Computed values

Task: estimate the LAK result for Rh2YSi [P63/mmc] (r2SCAN-optimized geometry).
Answer: product ρλ of resistivity and mean free path (constant mean free path, along a) 63.8 ×10⁻¹⁶ Ω m², product ρλ of resistivity and mean free path (constant mean free path, along c) 11.7 ×10⁻¹⁶ Ω m² and product ρλ of resistivity and mean free path (constant mean free path, from the conductivity's mean over directions) 25.8 ×10⁻¹⁶ Ω m²

Q: What does LAK give for Nb5Pd4P4 [I4/m] (r2SCAN structure)?
A: The product ρλ of resistivity and mean free path (constant mean free path, along a) is 24.2 ×10⁻¹⁶ Ω m², the product ρλ of resistivity and mean free path (constant mean free path, along c) is 22.3 ×10⁻¹⁶ Ω m² and the product ρλ of resistivity and mean free path (constant mean free path, from the conductivity's mean over directions) is 23.5 ×10⁻¹⁶ Ω m².

Task: estimate the r²SCAN+SOC result for TlMo6S8 [R-3] (r2SCAN structure).
Answer: product ρλ of resistivity and mean free path (constant mean free path, along a) 41.7 ×10⁻¹⁶ Ω m², product ρλ of resistivity and mean free path (constant mean free path, along c) 43.8 ×10⁻¹⁶ Ω m² and product ρλ of resistivity and mean free path (constant mean free path, from the conductivity's mean over directions) 42.4 ×10⁻¹⁶ Ω m²

Q: What does HSE06 give for silver subfluoride (Ag2F) [P-3m1] (r2SCAN structure)?
A: The product ρλ of resistivity and mean free path (constant mean free path, along a) is 16.9 ×10⁻¹⁶ Ω m², the product ρλ of resistivity and mean free path (constant mean free path, along c) is 123 ×10⁻¹⁶ Ω m² and the product ρλ of resistivity and mean free path (constant mean free path, from the conductivity's mean over directions) is 23.7 ×10⁻¹⁶ Ω m².